First-principles data

At the RPA@r2SCAN level, tetragonal Pt$_2$NiPdSi$_2$ in #115 shows a PtNiSi–PtPdSi mixing energy (P4/nmm endmembers as reference) of 13.93 meV atom⁻¹.